Crystal	Case	Theory	Remark	O K-edge onset energy relative to that of the same atom in the defect-free cell [eV]	O K-edge XANES centroid shift (same atom, with defect minus without) [eV]
InGaZnO$_{4}$ quenched into the amorphous state at 270 K ps⁻¹	O atom (of a hydroxyl; neighbours Zn at 1.86 Å (which has 3 O), Zn at 1.96 Å (5 O); H at 0.983 Å; 0.98 Å from the defect) at interstitial H (charge +1; as a hydroxyl; nearest metals Zn at 2.3 Å, Zn at 2.4 Å, Ga at 2.5 Å, Ga at 2.8 Å and In at 3.2 Å)	LAK with a full core hole on r2SCAN geometries	such values missed their lab check; a learned potential made the glass	1.57	0.34